Simulation summary

Formula; Space group; Case; Method; Remark; Isotropic ¹¹⁵In hyperfine coupling a [MHz]; Axial ¹¹⁵In hyperfine coupling b (A∥ = a + 2b) [MHz]
bixbyite In2O3; Ia-3; Al on In's site next to Mo on In's site, charge +1, spin 1, on the In site with 6 O at a mean 2.18 Å and the In site with 6 O at a mean 2.19 Å, about C1 symmetry, nucleus: In with 6 O at 2.13 to 2.26 Å, 3.39 Å from the atom with the most spin; r2SCAN on HSE06 geometries; "rough, as it's sensitive to the k-mesh; the isotropic part lacks core polarization"; 138; 2.19